{"compound": "Cs2 I6 Se1", "space_group": "Fm-3m", "method": "r²SCAN+D3(BJ)-ATM", "formation energy from the elements [eV per atom]": -1.09}